r2SCAN+rVV10 with HSE06 band edges run on P63/mmc MoS2(0001) on F-43m ZnSe(110) finished: hole barrier from MoS2 into ZnSe = 0.42 eV, electron barrier from ZnSe into MoS2 = -0.48 eV